Calculated properties

amorphous SiO2 with 4.1 OH per nm², C atom (bonded to 3 H and Al; C-Al 1.96 Å; one of 2 alike) of intact adsorbed AlMe3, coverage 0.69 per nm² by HSE06 ΔSCF on r2SCAN+rVV10 geometries (remark: its lab check passed, but had no case like this; one small patch, and a learned potential made the glass; the surface is metastable, as it has a lower form; at best metastable, as a reacted form is lower) → E$_B$(C 1s) (adsorbate-free surface E$_{vac}$ = 0, calibrated to one experimental line) 288.12 eV
bare Ru(0001), C atom (in C12H10Mo; bonded to H and 2 C, and to 2 Ru of the surface) of reacted Mo(C6H6)2 (split into C12H10Mo (on Ru) and 2 × H (on Ru)), coverage 0.99 per nm² by r2SCAN ΔSCF on r2SCAN+rVV10 geometries (remark: its lab check passed, but had no case like this; other products may be lower) → binding energy of the C 1s photoemission line (zero at the Fermi level, calibrated using one measured line) 284.73 eV
uncovered (111) face of rhodium, C atom (in C8H10O2Ru; bonded to O and Ru, and to Rh of the surface; one of 2 alike) of the adsorbed product of the step Ru(dmbd)(CO)3 → Ru(dmbd)(CO)2* + CO* (dmbd = 2,3-dimethylbutadiene), surface concentration Γ = 1.01 nm⁻² by RPBE ΔSCF on r2SCAN+rVV10 geometries (remark: its lab check passed, but had no case like this; the product may have lower forms) → binding energy of the C 1s photoemission line (zero at the Fermi level, calibrated using one measured line) 285.44 eV
gaseous acetylacetone (enol) (Hacac), C atom (bonded to H and 2 C), in the isolated-molecule limit by HSE06 ΔSCF on r2SCAN+rVV10 geometries → C 1s binding energy (referenced to the vacuum level, calibrated to one measured line) 290.16 eV, C 1s BE shift from C with 4 bonded H neighbors in CH$_4$ vapor -0.68 eV
hydroxylated α-Al$_2$O$_3$(0001) slab carrying 15.3 bridging OH groups per square nanometer of surface, C atom (in C12H27HfO3; bonded to O and 3 C; one of 3 alike) of the adsorbed product of the step O-H* + Hf(OtBu)4 → O-Hf(OtBu)3* + tBuOH, surface concentration Γ = 0.73 nm⁻² by r2SCAN ΔSCF on r2SCAN+rVV10 geometries (remark: its lab check passed, but had no case like this; the product may have lower forms) → E$_B$(C 1s) (adsorbate-free surface E$_{vac}$ = 0, calibrated to one experimental line) 290.51 eV
Si(100)-(2×1), with one H on each dimer atom, C atom (in C3H7Cl2Si; bonded to 2 H and 2 C) of the adsorbed product of the step Si-H* + Si(nPr)Cl3 → Si-Si(nPr)Cl2* + HCl, coverage 0.85 per nm² by PBEsol ΔSCF on r2SCAN+rVV10 geometries (remark: its lab check passed, but had no case like this; the product may have lower forms) → E$_B$(C 1s) (adsorbate-free surface E$_{vac}$ = 0, calibrated to one experimental line) 289.50 eV
clean (010)-oriented NiSi surface (Pnma convention, b shorter than a and c), C atom (bonded to 3 H and C; one of 4 alike) of intact adsorbed SiH3(NiPr2), surface concentration Γ = 0.89 nm⁻² by r2SCAN ΔSCF on r2SCAN+rVV10 geometries (remark: its lab check passed, but had no case like this; the thin slab distorts; the surface is metastable, as it has a lower form) → binding energy of the C 1s photoemission line (zero at the Fermi level, calibrated using one measured line) 284.67 eV
pristine CoSi$_2$(111) terminated by a complete Si–Co–Si triple layer, C atom (bonded to H, 2 C and Co; one of 5 alike) of intact adsorbed CoCp(CO)2, surface concentration Γ = 0.91 nm⁻² by PBEsol ΔSCF on r2SCAN+rVV10 geometries (remark: its lab check passed, but had no case like this; partly dissociated, with a bond stretched by over 18%) → binding energy of the C 1s photoemission line (zero at the Fermi level, calibrated using one measured line) 284.71 eV
uncovered (111) face of copper, C atom (in C4H13AlN; bonded to 3 H and N; one of 2 alike) of reacted AlH3(NEtMe2) (split into C4H13AlN (on Cu) and H (on Cu)), surface concentration Γ = 1.14 nm⁻² by r2SCAN ΔSCF on r2SCAN+rVV10 geometries (remark: its lab check passed, but had no case like this; other products may be lower; the hole is probably overscreened in this small cell) → binding energy of the C 1s photoemission line (zero at the Fermi level, calibrated using one measured line) 286.68 eV
uncovered (110) face of molybdenum, C atom (bonded to 3 H and N; 5.1 Å above the adsorbate-free surface's top heavy atom; one of 4 alike) of intact adsorbed Sn(NMe2)4, surface concentration Γ = 0.89 nm⁻² by r2SCAN ΔSCF on r2SCAN+rVV10 geometries (remark: its lab check passed, but had no case like this; at best metastable, as a reacted form is lower; the hole is probably overscreened in this small cell; a charge-transfer final state, so the main line may lie higher) → binding energy of the C 1s photoemission line (zero at the Fermi level, calibrated using one measured line) 285.64 eV
uncovered (110) face of tungsten, C atom (in C4H10Ga; bonded to 3 H and C; C-C 1.53 Å) of reacted GaEt3 (split into C4H10Ga (on W) and C2H5 (on W)), surface concentration Γ = 0.88 nm⁻² by RPBE ΔSCF on r2SCAN+rVV10 geometries (remark: its lab check passed, but had no case like this; other products may be lower; a charge-transfer final state, so the main line may lie higher) → binding energy of the C 1s photoemission line (zero at the Fermi level, calibrated using one measured line) 284.71 eV
bare (110) face of RuAl, C atom (bonded to H and 2 C, and to Ru of the surface; one of 4 alike) of intact adsorbed HfCp(NMe2)3, surface concentration Γ = 1.00 nm⁻² by r2SCAN ΔSCF on r2SCAN+rVV10 geometries (remark: its lab check passed, but had no case like this; partly dissociated, with a bond stretched by over 18%; at best metastable, as a reacted form is lower) → binding energy of the C 1s photoemission line (zero at the Fermi level, calibrated using one measured line) 283.82 eV
amorphous InGaZnO4 with 6.9 OH per nm², C atom (in C4H10Al; bonded to 2 H, C and Al; C-C 1.53 Å, C-Al 1.97 Å) of reacted AlEt3 (split into C4H10Al (on O) and C2H5 (on Ga)), coverage 0.86 per nm² by HSE06 ΔSCF on r2SCAN+rVV10 geometries (remark: its lab check passed, but had no case like this; one small patch, and a learned potential made the glass; the surface is metastable, as it has a lower form; other products may be lower) → E$_B$(C 1s) (adsorbate-free surface E$_{vac}$ = 0, calibrated to one experimental line) 288.41 eV
bare ($\bar{1}$11) surface of monoclinic ZrO$_2$, C atom (bonded to 3 H and C; one of 4 alike) of intact adsorbed Hf(NEtMe)4, surface concentration Γ = 0.75 nm⁻² by r2SCAN ΔSCF on r2SCAN+rVV10 geometries (remark: its lab check passed, but had no case like this) → E$_B$(C 1s) (adsorbate-free surface E$_{vac}$ = 0, calibrated to one experimental line) 289.76 eV
H-terminated Si$_{0.5}$Ge$_{0.5}$(100)-(2×1) (one H per dimer atom), C atom (in CH3; bonded to 3 H, and to Si of the surface) of reacted CH2 (turned into CH3 (with H from the slab, on Si)), surface concentration Γ = 0.82 nm⁻² by r2SCAN ΔSCF on r2SCAN+rVV10 geometries (remark: one random arrangement of the alloy; other products may be lower) → E$_B$(C 1s) (adsorbate-free surface E$_{vac}$ = 0, calibrated to one experimental line) 288.76 eV
gaseous chlorotrimethylsilane (SiMe3Cl), C atom (bonded to 3 H and Si; one of 3 alike), in the isolated-molecule limit by PBEsol ΔSCF on r2SCAN+rVV10 geometries → C 1s binding energy (referenced to the vacuum level, calibrated to one measured line) 290.20 eV, C 1s BE shift from C with 4 bonded H neighbors in CH$_4$ vapor -0.64 eV
a-HfO$_2$ with OH coverage of 6.7 nm⁻², C atom (bonded to 2 H, N and C; one of 3 alike) of intact adsorbed NEt3, surface concentration Γ = 0.84 nm⁻² by PBEsol ΔSCF on r2SCAN+rVV10 geometries (remark: its lab check passed, but had no case like this; one small patch, and a learned potential made the glass) → E$_B$(C 1s) (adsorbate-free surface E$_{vac}$ = 0, calibrated to one experimental line) 290.00 eV
bare (10$\bar{1}$0) face of AlN, C atom (in C2H5O; bonded to 2 H, O and C) of reacted EtOH (split into C2H5O (on Al) and H (on N)), surface concentration Γ = 1.08 nm⁻² by PBEsol ΔSCF on r2SCAN+rVV10 geometries (remark: its lab check passed, but had no case like this; other products may be lower) → E$_B$(C 1s) (adsorbate-free surface E$_{vac}$ = 0, calibrated to one experimental line) 290.88 eV
gaseous bis(1-dimethylamino-2-methyl-2-propoxo)germanium (Ge(dmamp)2), C atom (bonded to O and 3 C; C-O 1.41 Å, C-C 1.53 to 1.56 Å), isolated molecule by PBEsol ΔSCF on r2SCAN+rVV10 geometries → C 1s binding energy (referenced to the vacuum level, calibrated to one measured line) 291.37 eV, C 1s BE shift from C with 4 bonded H neighbors in CH$_4$ vapor 0.53 eV
bare (110) face of NiAl, C atom (in CO; bonded to O, and to Ni of the surface) of reacted Cr(CO)6 (split into C5CrO5 (on Al and Ni) and CO (on Ni)), surface concentration Γ = 1.08 nm⁻² by r2SCAN ΔSCF on r2SCAN+rVV10 geometries (remark: its lab check passed, but had no case like this; other products may be lower) → binding energy of the C 1s photoemission line (zero at the Fermi level, calibrated using one measured line) 286.14 eV
β-Si3N4(0001) with 6.0 NH2 and 6.0 NH per nm², C atom (in C13H17HfO; bonded to 3 H and C; one of 2 alike) of the adsorbed product of the step N-H* + Hf(MeCp)2Me(OMe) → N-Hf(MeCp)2(OMe)* + CH4, coverage 0.67 per nm² by HSE06 ΔSCF on r2SCAN+rVV10 geometries (remark: its lab check passed, but had no case like this; the product may have lower forms) → E$_B$(C 1s) (adsorbate-free surface E$_{vac}$ = 0, calibrated to one experimental line) 289.76 eV
O-covered Ir(111) (0.25 ML, fcc sites, 2×2), C atom (bonded to 3 H and C; one of 2 alike) of intact adsorbed iPrOH, surface concentration Γ = 0.98 nm⁻² by RPBE ΔSCF on r2SCAN+rVV10 geometries (remark: the hole is probably overscreened in this small cell) → binding energy of the C 1s photoemission line (zero at the Fermi level, calibrated using one measured line) 284.97 eV
Ge(100)-(2×1), with one OH and one H on each dimer, and every OH on the same side of the row, C atom (in C3H9Si; bonded to 3 H and Si; one of 3 alike) of the adsorbed product of the step O-H* + SiMe3(NMe2) → O-SiMe3* + HNMe2, coverage 0.78 per nm² by r2SCAN ΔSCF on r2SCAN+rVV10 geometries (remark: its lab check passed, but had no case like this; the product may have lower forms) → E$_B$(C 1s) (adsorbate-free surface E$_{vac}$ = 0, calibrated to one experimental line) 288.53 eV
(111)-oriented TiN with O on every N site of the next growth layer and H attached to one of every three such O atoms, C atom (bonded to H, O and C, and to Ti of the surface) of intact adsorbed benzaldehyde, surface concentration Γ = 1.08 nm⁻² by r2SCAN ΔSCF on r2SCAN+rVV10 geometries (remark: its lab check passed, but had no case like this; an idealized termination; a bond of the surface opens) → binding energy of the C 1s photoemission line (zero at the Fermi level, calibrated using one measured line) 284.94 eV